When Ag8Mg15Al8SnTe32 [I-4] is calculated with r2SCAN, the calculated density is 4.49 g/cm³, the ΔE vs. competing phases is 20 meV atom⁻¹ and the atomisation energy per atom is 3.10 eV/atom.